DFT results

Formula & Space group & Functional & Remark & Incompressibility [GPa] \\
\hline
Al$_{2}$SeSI$_{2}$ & No. 2 & LDA & doubtful: it relaxed to a cell whose proportions differ from the given one's by over 8% & 16 \\
InB$_{3}$P$_{2}$Sb$_{2}$ & No. 5 & MACE-MPA-0 (machine-learned potential) & - & 90 \\
Pt$_{2}$HfSe$_{5}$Te & No. 156 & rVV10 & - & 42 \\
HgHf2Ti & P4/mmm & HSE06 & - & 111 \\
WTaN & No. 129 & PBEsol & - & 344 \\
TaGeSb & No. 129 & PET-OMat-S (machine-learned potential) & - & 127 \\
Ga$_{2}$SiO$_{5}$ & No. 58 & PBEsol & - & 136 \\
KGe$_{2}$H$_{3}$O$_{5}$ & No. 1 & MACE-MPA-0 (machine-learned potential) & - & 36 \\
Mg$_{3}$BN$_{3}$ (magnesium boron nitride) & No. 123 & PET-OMAD-S (machine-learned potential) & - & 121 \\
ordered HgSe$_{0.8}$Te$_{0.2}$ & No. 160 & PET-OMAD-S (machine-learned potential) & - & 47 \\
Ti$_{2}$W$_{3}$Ta$_{2}$ & No. 166 & PBEsol & - & 220 \\
Cd$_{3}$BeTe$_{2}$Se$_{2}$ & No. 35 & PBEsol+D3(BJ) & - & 56 \\
W8SiGe3 & P422 & MACE-MPA-0 (machine-learned potential) & - & 338 \\
CuPt$_{2}$LaSi$_{2}$ & No. 164 & MACE-MPA-0 (machine-learned potential) & - & 124 \\
Ag$_{3}$PtTa$_{2}$ & No. 166 & PET-MAD-S 1.6 (machine-learned potential) & - & 184 \\
Ge$_{7}$C & No. 8 & PBEsol & - & 79 \\
CuZrGe & No. 189 & PBEsol & - & 145 \\
Ru$_{3}$As$_{7}$P$_{5}$ & No. 1 & PBEsol & - & 135 \\
Zn$_{2}$AuTa$_{3}$ & No. 123 & PET-OMat-S (machine-learned potential) & - & 162 \\
AuGeTe4 & C2/m & HSE06 & - & 42 \\
ZnCuMn$_{3}$Hf & No. 160 & PBEsol & - & 200 \\
BaLi$_{4}$As$_{2}$ & No. 166 & PBEsol & - & 38 \\
BaGe₂PdSi & I4mm & PET-OMat-S (machine-learned potential) & - & 67 \\
SnZnBa$_{2}$ & No. 225 & SevenNet-0 (machine-learned potential) & - & 19 \\